Calculated properties

## Rb2AgNbSe4 (#70)
r2SCAN+rVV10 results
B0: 20 GPa

## orthorhombic potassium sulfocyanide, (112) face
the study of adsorption in HSE06+D4 (starting from r2SCAN's structures) results
H adsorption energy (HSE06+D4): 1.40 eV